Simulation summary

At the PBEsol on r2SCAN geometries level, Ru-site Ge in amorphous Ru₃₇Ta₃₇N₂₆ (mean over sites) (remark: not checked against measurements; a learned potential made the glass; some hops end in hardly any well; some hops differ from the host atom's; only 1 site gave a value; sites were chosen for an easy hop of the host's atom) shows an activation energy of the vacancy hop relative to Ru's own (barrier difference less binding) of -0.65 eV.
At the r2SCAN level, Ru-site Zr in amorphous Ru₇₀Ta₃₀ (mean over sites) (remark: this method missed its lab check; a learned potential made the glass; some hops differ from the host atom's; only 2 sites gave a value; sites were chosen for an easy hop of the host's atom) shows an activation energy of the vacancy hop relative to Ru's own (barrier difference less binding) of -1.38 eV.
According to r2SCAN, Ru-site In in amorphous Ru₅₀Ti₅₀ (mean over sites) (remark: this method missed its lab check; a learned potential made the glass; some hops end in hardly any well; sites were chosen for an easy hop of the host's atom) has an activation energy of the vacancy hop relative to Ru's own (barrier difference less binding) of -0.56 eV.
According to RPBE on r2SCAN geometries, Ru-site Bi in amorphous Ru₈₀P₂₀ (mean over sites) (remark: the same calculation in r2SCAN missed its lab check; a learned potential made the glass; some hops end in hardly any well; some hops differ from the host atom's; only 2 sites gave a value; sites were chosen for an easy hop of the host's atom) has an activation energy of the vacancy hop relative to Ru's own (barrier difference less binding) of -1.21 eV.